DFT results

cubic Co16Ge7Ti6 in Fm-3m, no. 225 by DFT-PBE → net magnetization 0.00 μB/atom